The reaction La* + 3 Cl* + HNMe2(g) → La vacancy + LaCl2(NMe2)(g) + HCl(g) at a top La atom (originally bonded to 8 Cl) on (10-10) surface of LaCl3 (simulation cell with a 1.96 nm² cross-section parallel to the surface) was studied in rev-vdW-DF2//r²SCAN+rVV10 (remark: r2SCAN+rVV10 missed its lab check on which materials etch), where its overall reaction energy per atom removed equals 5.68 eV.

Within RPBE//rev-vdW-DF2, O-precovered Ru(0001) (11.8 O per nm²) with adsorbed BH2 (1.02 nm² of surface per periodic cell) (remark: the same calculation in rev-vdW-DF2 missed its lab check on clean surfaces) is found to have an E_f (vs. BH3(g), H2(g)) of -0.82 eV and a shift in adsorption energy vs. the clean surface (positive if weaker) of 0.96 eV.

Within r²SCAN+rVV10, the reaction SiH2Cl2(g) → SiHCl2* + H* (dissociative adsorption) at two top atoms that face each other across a trough (bare Si and bare Si) on otherwise H-covered Si(110) (1.25 nm² cell) (remark: not checked against measurements) is found to have a precursor-state adsorption energy before reaction (negative = bound) of -0.28 eV and a product energy referenced to the separated reactants of -2.33 eV.

A magnesium–hydrogen defect pair (Mg_{C}–H_{i}) in cubic diamond (carbon) (charge -1, Cs symmetry, local vibrational mode: the 4th highest of 4, mostly of atoms other than the defect's H and Mg) was studied in r2SCAN (remark: may depend on the cell's size and k-points), where its lower of the kinetic energy distribution (KED) fractions for the 2 carbon atoms 1.78 Å from the defect's magnesium equals 0.03 and its fraction of the mode's kinetic energy on a C atom 2.28 Å from the defect's Mg atom equals 0.02.

Within binary-encounter-Bethe (BEB) theory on G0W0 levels//ωB97X-D3(BJ), gaseous SeHBr (name: bromohydridoselenium) (remark: not checked against measurements) is found to have an electron-impact ionization rate constant (Maxwellian EEDF, T_e = 2 eV) of 4e-16 m³/s, an electron-impact ionization rate constant (Maxwellian EEDF, T_e = 3 eV) of 3e-15 m³/s, an electron-impact ionization rate constant (Maxwellian EEDF, T_e = 5 eV) of 1.7e-14 m³/s and an electron-impact ionization rate constant (Maxwellian EEDF, T_e = 10 eV) of 7.8e-14 m³/s.

Within LDA, an uncharged 180° domain wall in an SnS-type monolayer of SnGeSe2 (Ge and Se above, Sn and Se below) (started on a row with an upper metal, two walls per 10 cells) (remark: not checked against measurements; the wall may be at a saddle, and functionals differ widely) is found to have a DW energy E_DW (negative if the striped state is preferred) of 28.61 meV/Å, a DW width, steepest-gradient estimate between rows of 7.9 Å and a maximum polar displacement within a domain as a fraction of the single-domain value of 0.98.

P63mc 4H-SiC with 1.56% substitution of C by Tl (7.6×10²⁰ cm⁻³) (periodic supercell, dopant charge state q = 0, h site next to 4 Si, undoped r2SCAN cell parameters, site point group 3m, SOC not included) was studied in LAK on r²SCAN geometries (remark: not checked against measurements; another form is close in energy, and other methods may prefer it), where its computed average energy of the spin-minority Tl p gap state, referenced to the valence-band maximum equals 1.80 eV, its computed onset of the minority-spin Tl p-derived gap state above the VBM equals 1.40 eV, its computed upper edge of the minority-spin Tl p in-gap level relative to the VBM equals 2.19 eV, its occupation of the minority-spin Tl p level in the band gap equals 67 % and its percentage of the minority-spin Tl p in-gap level residing on the Tl atom equals 31 %.

Within TASK, V_Al near the interfaces of Si3N4 on polar-terminated Al0.25Ga0.75N (depth 3.9 Å in Al0.25Ga0.75N, interface 2 = N-polar (000-1) Al0.25Ga0.75N meeting Si3N4, 4 N nearest neighbours) (remark: one site in one model; the same calculation in HSE06 missed its lab check) is found to have a Fermi level position above the Al0.25Ga0.75N VBM where the stable charge state changes between +1 and 0 of 0.53 eV and a Fermi level position above the Al0.25Ga0.75N VBM where the stable charge state changes between 0 and -1 of 1.02 eV.

SiH3N(CH3)2 adsorbate on the Si-terminated (011) surface of IrSi (axis setting b < a < c) precovered with 7.6 Cl atoms per nm² (1.57 nm² of surface per periodic cell) was studied in rev-vdW-DF2 (remark: it may split as it lands), where its net adsorbate charge (Bader partitioning of the electron density) equals 0.21 e, its change in work function due to adsorption equals -0.52 eV and its ω_max of the adsorbate (harmonic) equals 3022 cm⁻¹.

Within HSE06, an aluminum–vacancy defect pair (Al_{Si}–Vac_{O}) in α-quartz silica (spin-polarized, total moment 0 μB at charge state +1 and 1 μB at charge state 0, not the lowest-energy structure but a metastable one at charge state 0) (remark: one charge is never the lowest (negative U)) is found to have a (1+/0) level relative to the valence band maximum of 5.78 eV and a (1+/0) level's depth below the conduction band minimum of 2.04 eV.

Within rev-vdW-DF2//r²SCAN+rVV10, the etch step (*Ge)3GeBr + HBr(g) → (*Ge)2GeBr2 + *GeH (HBr breaking the Ge-Ge back bond) on hydrogen-terminated germanium (111) with one Ge-H bond per top-layer atom (computational cell spanning 1.25 nm² in the surface plane) (remark: not checked against measurements) is found to have an adsorption energy of the pre-reaction complex (negative if exothermic) of -0.24 eV and a relative energy of the product (separated reactants = 0) of 0.44 eV.

the transition state of the gas-phase protolysis RuH(O)F3 + H2 → RuH2(O)F2 + HF (singlet path) was studied in ωB97X-D3(BJ), where its d(Ru–F) of the breaking bond equals 2.07 Å, its MBO(Ru–F) for the breaking bond equals 0.48, its breaking H–H bond length equals 0.92 Å, its breaking H···H Mayer bond order equals 0.49, its length of the developing ruthenium–hydrogen bond equals 1.82 Å and its MBO of the forming Ru–H bond equals 0.42.

A W atom (bonded to 6 Cl, and to O of the surface) of intact adsorbed WCl6 on hydroxylated monoclinic HfO2(-111) surface (2.3 terminal OH/nm², 2.3 bridging OH/nm²) (adsorbed at a surface density of 0.76 × 10¹⁴ per cm²) was studied in HSE06 ΔSCF on r²SCAN+rVV10 geometries (remark: not checked against measurements; at best metastable, as a reacted form is lower; a bond of the surface opens; less sure, as electrons probably drifted into a level that the hole pulls down; less sure for a transition metal in a compound), where its XPS chemical shift of W 4f7/2 vs. W bonded to 6 Cl in WCl6(g) equals -2.10 eV.

An added Hf atom in HfAl (space group Cmcm) (having taken the site of one Al, which it pushed off) was studied in RPBE + defect scattering theory (remark: not checked against measurements; less reliable, as a host atom has left its site; may depend on the cell's size), where its direction-averaged residual resistivity per atomic percent in the dilute limit equals 52.2 μΩ cm per at.%.

Within DD-r²SCAN, P on Ge's site next to a vacancy of Si in zinc-blende SiGe (space group F-43m) (an ordered alloy, net spin 1 μB at charge 0 and 2 μB at charge -1) (remark: the spin is unsure) is found to have a (0/1−) level relative to the valence band maximum of 0.42 eV and a (0/1−) level's depth below the conduction band minimum of 0.68 eV.

Within rev-vdW-DF2, MoO2I on the Mo/Si-terminated (110) surface of tetragonal MoSi2 is found to have a ΔZPE of adsorption of 0.02 eV, a net adsorbate charge (Bader partitioning of the electron density) of -1.18 e, a ΔWF on adsorption, 1.25 nm² per adsorbate of 0.37 eV and an ω_max of the adsorbate (harmonic) of 675 cm⁻¹.